{"compound": "PtS2", "space_group": "P-3m1", "system": "sheet, 1 layer", "method": "LDA+SOC", "electron affinity χ [eV]": 4.80}